- bare TiN(100) slab, reaction Mo(cht)(CO)3 → C10H7MoO3* + H* (by C-H scission, on the surface's metal atoms; Mo(cht)(CO)3 = tricarbonyl(cycloheptatriene)molybdenum) at a full inhibitor layer of 3-hexyne (bound by hexyne → C6H9* + ½ H2; 2.8 per nm²), 1.78 nm² supercell, gas pressure 10 Pa: transition-state theory on r2SCAN+rVV10 (remark: not checked against measurements; a product has no bond to the surface, and might desorb; with estimated vibrations) log10 of the rate constant of the reverse reaction in s⁻¹ at 250 °C -2.2
- a-HfO$_2$ slab with 6.7 surface OH per nm², reaction [C6H6N]* + HfCp(OMe)3 → OMe* + [C6H6N]Hf(C5H5)(OMe)2 (HfCp(OMe)3 = (cyclopentadienyl)trimethoxohafnium) at a full inhibitor layer of aniline (bound by aniline + OH* → C6H6N* + H2O; 4.2 per nm²), less one molecule per cell,, 1.19 nm² supercell, gas pressure 10 Pa: transition-state theory on optB88-vdW//r2SCAN+rVV10 (remark: not checked against measurements; from a constrained structure, not a true saddle; one patch of a glass that a learned potential made; the products lie above the transition state; with estimated vibrations) common logarithm of the forward reaction rate coefficient (per second, from the adsorbed state) at 250 °C -4.0